r2SCAN meta-GGA run on Pt [Fm-3m], Ar at a vacancy trap site, Ar coordinated by 12 Pt (remark: run without spin, though r2SCAN would give the crystal moments) finished: Bader charge of Ar = -0.05 e, Bader volume of Ar = 13.5 Å³